ωB97M-V//ωB97X-D3(BJ) predicts that gaseous SeBr3 (name: selenium tribromide) has a Br 4p share of the orbital emptied by vertical ionization of 59 %, a Se 4p share of the orbital emptied by vertical ionization of 36 % and a root-mean-square radius of the orbital emptied by vertical ionization of 2.3 Å.
PBE0-D3(BJ)/SMD//B3LYP-D4 with no outer waters gives the aqueous conversion of [WOCl2(OH)(H2O)2] (distorted octahedral, doublet) to [WOCl2(OH)(H2O)] (square pyramidal, doublet) (balanced by liquid water) (remark: not checked against measurements) a standard Gibbs energy change at 25 °C of 13.3 kJ/mol.
r2SCAN+rVV10//rev-vdW-DF2 predicts that Ir(CH₂CHCH)(CO)₃ on Ir(211) (remark: the same calculation in rev-vdW-DF2 missed its lab check; some starts fell apart, so it may be short-lived) has a formation energy (against Ir(s), CH4(g), H2O(g) and H2(g)) of 6.05 eV.
binary-encounter-Bethe (BEB) theory on Hartree-Fock orbitals with an ωB97M-V threshold predicts that gaseous Zr(NMe2)(OH)3 (name: (dimethylamido)trihydroxozirconium) (remark: not checked against measurements; Hartree-Fock's electronic state may differ from DFT's) has a total electron-impact ionization cross section at 10 eV of 0.388 Å², a total electron-impact ionization cross section at 12 eV of 0.759 Å², a total electron-impact ionization cross section at 15 eV of 2.00 Å², a total electron-impact ionization cross section at 20 eV of 5.36 Å², a total electron-impact ionization cross section at 30 eV of 10.7 Å² and a total electron-impact ionization cross section at 50 eV of 15.4 Å².
r2SCAN meta-GGA gives a Zr_Hf center in monoclinic hafnium oxide (P2₁/c, #14) (in its lowest form at each charge) (remark: the supercell may bias an open shell's anisotropy; not checked against measurements) a lowest principal value of the elastic dipole (positive if it expands the crystal) (charge -1, Fermi level at the valence band top) of 1.3 eV, a middle principal value of the elastic dipole (positive if it expands the crystal) (charge -1, Fermi level at the valence band top) of 2.0 eV and a highest principal value of the elastic dipole (positive if it expands the crystal) (charge -1, Fermi level at the valence band top) of 8.0 eV.
r2SCAN+rVV10 predicts that the reaction Si (adatom) + Al (top layer) → Si (top layer) + Al (adatom) (incorporation of an adatom) on clean (11-20) face of AlN (1.07 nm² cell) (remark: includes a rearrangement of the surface) has a mean length of the Si atom's bonds to the host (in the top layer) of 1.98 Å.
PBE0-D3(BJ)/SMD//B3LYP-D4 with 12 explicit outer waters gives the aqueous complexation of [Sc(H₂O)₇]³⁺ with the dianion HPO₄²⁻ yielding [Sc(HPO₄)(H₂O)₅]⁺ plus 2 H₂O (ligand, in any protonation state: phosphate) (remark: the same calculation in ωB97M-V/SMD missed its lab check; the method's mean absolute error on like measurements is 2.2 log units) a log10 of the binding constant at 25 °C of 9.4.
r2SCAN+rVV10 predicts that Mg_4 cluster on monolayer WSe₂ (lowest flat-lying form) has a shortest Mg-Mg distance within the cluster of 3.10 Å, a shortest distance to a surface Se atom of 2.98 Å, a net Bader charge on the cluster of 1.92 e, a net Hirshfeld spin moment on the cluster of 0.0 μB and an adhesion energy against the free cluster frozen in this shape (positive if bound) of 1.71 eV.
DFT (PBEsol) gives cleavage along a (0001) plane doped with Nb at Co sites in Co (cobalt) (P6₃/mmc, #194) (4.78 Nb per nm² or 1 per 4 primitive cells of the plane, neutral cell, cut between atomic planes 1.98 Å apart) a traction (at a rigid opening of 2.2 Å) of 6.40 GPa.
HSE06 hybrid DFT predicts that a Pᵢ center in B-tantalum pentoxide (C2/c, #15) (with the pure elements as reservoirs) (remark: a lower state may be missing; an unsure finite-size correction; not checked against measurements) has a formation energy with Fermi level in mid gap of -2.53 eV, a most stable charge with Fermi level in mid gap of 5 e and a formation energy with Fermi level at valence band top (charge +5) of -14.43 eV.
ωB97M(2)//PBE0-D3(BJ) predicts that the gas-phase reaction In(iPr-amd)3 → In(iPr-amd)2 + iPr-amd (iPr-amd: N,N'-diisopropylacetamidinato) (remark: not checked against measurements) has a bond dissociation enthalpy at 298 K of 352.8 kJ/mol.
DFT (PBEsol) predicts that the band of the bend of SiH bonded to three Si (2 modes per cell) at the reacting site after the step Ge2H6(g) → Ge2H5* + H* (at neighbouring atoms of two dimers in one row (bare Si and bare Si)) on clean Si(001)-(2×1) surface (2.4 nm² cell) (remark: not checked against measurements; the product may have lower forms) has an infrared intensity (per cell, field normal to the surface) of 0.6 km/mol.
r2SCAN meta-GGA predicts that an In atom (neighbours O at 2.08, 2.09, 2.13, 2.20, 2.25 and 2.55 Å; nearest metal Ga at 2.98 Å; 4.0 Å from the defect) at an O vacancy (charge +1; the missing O was bonded to 1 In and 3 Ga; nearest metals Ga at 2.1 Å, In at 2.1 Å, Ga at 2.2 Å, Ga at 2.4 Å and Ga at 3.2 Å) in non-crystalline In-Ga oxide of metal composition In:Ga = 1:2 (remark: a learned potential made the glass; it may ionize in a larger cell; this form is never the stable one in HSE06) has a net s spin on the atom (in its PAW sphere) of 0.003 electrons, a net p spin on the atom (in its PAW sphere) of 0.000 electrons and a net d spin on the atom (in its PAW sphere) of 0.000 electrons.
optB88-vdW//rev-vdW-DF2 gives the reaction AlH₃F* + TaF₄* → TaHF₄* + AlH₂F* on the Al-terminated Al₃Ta(110) surface (remark: this method puts whole depositions too far uphill) a reaction energy (each species adsorbed separately) of -0.27 eV.
a collision-limit estimate on r2SCAN-D4//PBE0-D3(BJ) gives the gas-phase reaction Co(CO)2(NO)(py) → Co(CO)2(NO) + pyridine (py: pyridine) (remark: not checked against measurements; the program warned about an electronic state) a log10 of an upper bound on the high-pressure rate constant in s⁻¹ (200 °C) of 4.6, a log10 of an upper bound on the high-pressure rate constant in s⁻¹ (300 °C) of 7.1 and a log10 of an upper bound on the high-pressure rate constant in s⁻¹ (400 °C) of 8.9.
optB88-vdW//rev-vdW-DF2 predicts that an atomic C overlayer on Si-terminated RhSi(011) in the MnP structure, with axes b < a < c (1.58 nm² cell) (remark: not checked against measurements) has a mean formation energy per adsorbate (0.6 per nm², against CH4(g) and H2(g)) of 2.89 eV and a mean formation energy per adsorbate (2.5 per nm², against CH4(g) and H2(g)) of 2.82 eV.
rev-vdW-DF2 predicts that the reaction NH3* + F* → NH2* + HF* on Al-terminated Al3Ti(110) (remark: not checked against measurements) has a reaction energy (each species adsorbed separately) of 1.01 eV.
DFT (PBEsol) gives the band of the antisymmetric C-H stretch of CH3 bonded to Si (4 modes per cell) at the reacting site after the step O-H* + SiMe3Cl → O-SiMe2Cl* + CH4 on OH-terminated amorphous SiO₂ (4.1 OH nm⁻²) (1.5 nm² cell) (remark: such values missed their lab check in r2SCAN+rVV10; one small patch, and a learned potential made the glass; the product may have lower forms) a harmonic wavenumber (intensity-weighted mean) of 3048 cm-1.
HSE06 on r2SCAN geometries gives an O atom (bonded to 1 In, 1 Ga and 1 Zn; 3.39 Å from the defect) at interstitial H (charge -1; as a hydroxyl; nearest metals Ga at 2.5 Å, Ga at 2.7 Å, In at 2.8 Å, In at 3.0 Å and Ga at 3.2 Å) in non-crystalline In–Ga–Zn oxide with [In]:[Ga]:[Zn] = 2:3:1 (remark: such values missed their lab check; a learned potential made the glass; it may ionize in a larger cell; metals trap two of the electrons, and in HSE06 such forms are almost never as stable as charge +1) a quadrupole coupling C_Q of ¹⁷O of 3.69 MHz.
r2SCAN + T-matrix and Boltzmann transport gives a Ni_Si center in 4H-silicon carbide (4H polytype, hexagonal (h) Si site, charge -1, 3 unpaired electrons, no free-carrier scattering, 1e20 defects/cm³) (remark: this method missed its lab check on dopants that give free carriers; the defect's scattering is probably a little low; leaves out scattering by the defect's spin or reorientation) a mean phonon-defect scattering rate from the force-constant change alone (2 THz) of 0.050 ns⁻¹, a mean phonon-defect scattering rate from the force-constant change alone (3 THz) of 0.26 ns⁻¹, a mean phonon-defect scattering rate from the force-constant change alone (4 THz) of 0.87 ns⁻¹, a mean phonon-defect scattering rate from the force-constant change alone (6 THz) of 6.6 ns⁻¹, a mean phonon-defect scattering rate from the force-constant change alone (8 THz) of 72 ns⁻¹ and a mean phonon-defect scattering rate from the force-constant change alone (12 THz) of 68 ns⁻¹.
ωB97M-V//r2SCAN+rVV10 gives CH₂F₂ on clean Ge(100)-p(2×2) with buckled dimers (coverage 0.78 per nm², intact) (remark: the same calculation in r2SCAN+rVV10 missed its lab check) an adsorption energy (negative if bound) of -0.39 eV.
RPBE//rev-vdW-DF2 gives dissociation of adsorbed SiHI₃ into SiI₃* and H* on Si-terminated TaSi₂(10-12) an energy of the transition state relative to the gas-phase reactant of 0.68 eV.
r2SCAN+rVV10 with HSE06 band edges gives a B_As center in In₃AlAs₄ (P-43m, #215) (an ordered alloy) (remark: such peaks were too low in GaN) an emission peak if radiative (electron capture at charge -1) of 0.37 eV.
rev-vdW-DF2 gives the decomposition of surface-bound SiH₃CH₂CHCH₂ to surface-bound CH₂CHCH₂ and SiH₃ on silicon-terminated CoSi₂(111) (remark: this method missed its lab check) an activation barrier from the adsorbed reactant of 1.18 eV and an energy of the transition state relative to the gas-phase reactant of 0.48 eV.
rev-vdW-DF2//r2SCAN+rVV10 gives the reaction SiH2(NEt2)2 → C8H21N2Si* + H* (by C-H scission; SiH2(NEt2)2 = bis(diethylamino)silane) at a full inhibitor layer of butanethiol (bound by BuSH → C4H9S* + ½ H2; 5.9 per nm²) on pristine Mo(110) (1.54 nm² cell) (remark: not checked against measurements; from a constrained structure, not a true saddle) a transition-state energy (relative to the separated reactants) of 4.76 eV, an activation barrier (from the adsorbed state) of 5.22 eV and a shift of the transition-state energy by the inhibitor (inhibited less uninhibited surface, each at its best site) of 7.33 eV.
r2SCAN meta-GGA gives an O atom (bonded to 3 In and 1 Zn; 3.80 Å from the defect) at interstitial H (charge +1; as a hydroxyl; nearest metals In at 2.4 Å, In at 2.6 Å, In at 2.8 Å, In at 2.9 Å and In at 3.4 Å) in amorphous In-Ga-Zn oxide (In:Ga:Zn = 3:1:2) (remark: such values missed their lab check; a learned potential made the glass) a quadrupole coupling C_Q of ¹⁷O of 4.20 MHz and a field-gradient asymmetry η of 0.34.
r2SCAN meta-GGA gives β-Ga₂O₃ (space group C2/m) doped with 6.3×10²⁰ cm⁻³ F substituting for 1.11% of the O (periodic array of neutral dopants, site beside 3 Ga (1 of them tetrahedral), at the undoped r2SCAN lattice, site symmetry m, no spin-orbit coupling) (remark: not checked against measurements) a theoretical band gap of the undoped host of 2.964 eV.
PBE0-D3(BJ)//ωB97X-D3(BJ) predicts that the gas-phase dissociative ionization e⁻ + WOF4(AsH3) → WOF4⁺ + AsH3 + 2 e⁻ (remark: not checked against measurements) has a thermochemical threshold energy at 0 K of 13.05 eV.
RPBE on rescaled r2SCAN geometries predicts that a freestanding (111) thin film (t = 3.1 nm) of Au (gold) (Fm-3m, #225) (13 atomic layers, 300 K, current along [1-21]) (remark: not checked against measurements) has a ballistic conductance per width (Fermi level shifted by -0.2 eV) of 31.8 G₀/nm, a ballistic conductance per width (Fermi level shifted by -0.1 eV) of 32.1 G₀/nm, a ballistic conductance per width (Fermi level shifted by +0.1 eV) of 33.1 G₀/nm and a ballistic conductance per width (Fermi level shifted by +0.2 eV) of 33.4 G₀/nm.
r2SCAN-D4//ωB97X-D3(BJ) predicts that the vapor-phase elimination of atomic Br from CoBr(CO)₃ to give Co(CO)₃ (remark: not checked against measurements; a ground state's spin is unsure) has a bond dissociation energy at 0 K of 2.88 eV.
LAK on r2SCAN geometries gives an O atom (bonded to 2 In and 2 Zn; 3.18 Å from the defect) at an O vacancy holding one H (charge +1; as H on metal; the missing O was bonded to 2 Ga and 1 Zn; nearest metals Ga at 1.9 Å, Zn at 2.4 Å, Ga at 2.9 Å, Ga at 3.0 Å and In at 3.5 Å) in amorphous InGaZnO₄ (a-InGaZnO₄) (remark: such values missed their lab check; a learned potential made the glass) a quadrupole coupling C_Q of ¹⁷O of 1.85 MHz.
r2SCAN on HSE06 geometries predicts that the V_O-V_O associate in α-quartz germanium dioxide (charge -1, spin 1/2, about C2 symmetry, nucleus: O with 2 Ge at 1.72 to 1.82 Å, 3.78 Å from the atom with the most spin, mean of 2 alike) has a quadrupole coupling eQVzz/h of ¹⁷O of -7.66 MHz and a net spin on the atom (in its Voronoi cell) of 0.024 electrons.